Calculations on Sn₃TiSSe₇ (space group P3m1) with SCAN (remark: doubtful: it includes the strain energy of another functional's geometry) yield a ΔHf of -0.56 eV per atom. Calculations on Mg₃STe₂ (space group P3̄m1) ((101̄0) biaxial strain, ε = +1%) with PET-OMAD-S+D3(BJ) (machine-learned potential) yield an average volume per atom of 22.1 Å3/atom. Calculations on BaBi2S3O3 (space group Cm) with DFT-PBEsol yield an average volume per atom of 21.4 Å3/atom. With DFT-HSE06, we obtain for WNbSiC₃ (space group P3m1) ((101̄0) biaxial strain, ε = +0.8%) an average volume per atom of 12.4 Å3/atom. Calculations on Y₂La₂O₄TeSe (space group Amm2) ((001) biaxial strain, ε = -2%) with DFT-PBEsol yield a static relative permittivity of 22.3. Calculations on SbS₂ (space group P2₁) with rVV10 yield a highest Γ-point phonon frequency of the simulation cell of 455.4 cm⁻¹. Calculations on Cu₃HfSe₂S₂ (space group Cmm2) with HSEsol (remark: doubtful: it relaxed to a cell whose proportions differ from the given one's by over 8%) yield an average DOS within approximately ±0.4 eV of the Fermi level of 0.395 states/eV per atom and an alloy formation enthalpy from the P4̄3m parent compounds HfCu₃S₄ and HfCu₃Se₄ of -17.08 meV/atom. With PET-OMAD-S (machine-learned potential), we obtain for CdLiAs (space group P6₃mc) a ΔHf of -0.42 eV per atom. Calculations on CuRu₂W (space group Pmmm) with DFT-r2SCAN yield an electron-phonon coupling parameter of 0.257 and an electron MFP at 300 K of 9.530 nm. Calculations on Pb3Mg3Se5Te (space group P3m1) with DFT (LDA) (remark: doubtful: it includes the strain energy of another functional's geometry) yield a ΔHf of -0.65 eV per atom. With HSEsol, we obtain for Pt₅SiP (space group P4/mmm) a computed bandgap energy of 0.00 eV. Calculations on GaNiTa (space group F4̄3m) with PET-OMat-S (machine-learned potential) (remark: without LO-TO splitting) yield a highest optical phonon frequency at Γ of 265 cm⁻¹.